Calculated properties

formula & space group & case & theory & remark & ΔE_f [eV per atom] & experiment \\
\hline
CsGeI₂Br & Pmmm & - & PBEsol+D3(BJ) & - & -1.26 & - \\
scheelite-type BaWO₄ & I4₁/a & started as C2/c & HSE & doubtful: it includes the strain energy of another functional's geometry & -2.69 & formation enthalpy -407.7 kcal/mol, or -2.947 eV/atom (298 K) \\
SrMgPd₂Cd & I-4m2 & - & LDA & - & -0.53 & - \\
La2NBi & P4/nmm & - & r²SCAN & - & -1.53 & - \\